Calculated properties

Compound & Space group & Functional & Birefringence Δn at 589 nm for a photon energy below the direct gap & Refractive index n at 589 nm (below the direct band gap) \\
\hline
KInZrBr6 & R3 & r²SCAN+rVV10 with independent particles and HSE06's gap, at 589 nm & 0.073 & 2.20 \\
yttrium fluoroselenide & P6_3/mmc, hexagonal & r²SCAN with independent particles and HSE06's gap, at 589 nm & 0.129 & 2.34 \\
Hg2SnF4 & I4/m, tetragonal & r²SCAN+rVV10 with independent particles and HSE06's gap, at 589 nm & 0.554 & 2.42 \\
BaGeN2 & Cmce & r²SCAN with independent particles and HSE06's gap, at 589 nm & 0.021 & 2.33 \\
Sb4O5 & Imm2 & r²SCAN with independent particles and HSE06's gap, at 589 nm & 0.008 & 2.29 \\
HfSb2O6 & P3, trigonal & r²SCAN with independent particles and HSE06's gap, at 589 nm & 0.078 & 2.22 \\
Sr8Al12O21Te2 & Cm & r²SCAN with independent particles and HSE06's gap, at 589 nm & 0.058 & 1.88 \\
ScTa2O2N3 & Cmcm & r²SCAN with independent particles and HSE06's gap, at 589 nm & 0.581 & 2.72 \\
TiGeO3 & R-3, rhombohedral & r²SCAN with independent particles and HSE06's gap, at 589 nm & 0.217 & 2.42 \\
Rb2PdBr4 & P4/mmm & r²SCAN+rVV10 with independent particles and HSE06's gap, at 589 nm & 0.297 & 1.86 \\
LiCuCO3 & Cmcm, orthorhombic & r²SCAN+rVV10 with independent particles and HSE06's gap, at 589 nm & 0.264 & 1.94 \\
strontium zinc oxide & Pnma, orthorhombic & r²SCAN with independent particles and HSE06's gap, at 589 nm & 0.043 & 1.94 \\